DFT results

Compound	Space group	Theory	Resistivity times mean free path along worst axis [×10⁻¹⁶ Ω m²]
IrCu3	P4/nmm	DFT-r2SCAN	15.1
orthorhombic Zr$_{6}$PdZn$_{5}$	Immm	DFT-r2SCAN	54.6
YAlSn2	P4/mmm	DFT-r2SCAN	11.1
SrIrZn3	P4/nmm	DFT-r2SCAN	20.7
triclinic InGa$_{3}$Sn	P$\bar{1}$	DFT-r2SCAN	12.2
MgHf3Ru4	P4/mmm	DFT-r2SCAN	13.5
BaPt4Ga4	P42/nmc	DFT-r2SCAN	23.9
tetragonal ordered Ti$_{2}$Ga$_{0.5}$Al$_{0.5}$	P4/mmm	DFT-r2SCAN	84.6
tetragonal TiCu$_{5}$Zn$_{4}$	P4/mmm	DFT-r2SCAN	14.2
ZrNb2Mo	P4/mmm	DFT-r2SCAN	9.43
tetragonal Y$_{3}$Rh$_{2}$Au	P4/mmm	DFT-r2SCAN	12.7
tetragonal SrCu$_{4}$P$_{2}$	P4$_{2}$/mnm	DFT-r2SCAN	44.8